First-principles data

When ordered Sr0.5Ca0.5PdP (space group Pmm2) is calculated with HISS (remark: doubtful: the cell and its end members may not have kept one structure), the energy of mixing from CaPdP and SrPdP in the Pmc21 structure is 42.44 meV/atom.

We ran r²SCAN on ordered Sr0.25Ca0.75PdP (space group Pmm2) (remark: doubtful: the cell and its end members may not have kept one structure) and found that its energy of mixing from CaPdP and SrPdP in the Pmc21 structure is 12.63 meV/atom.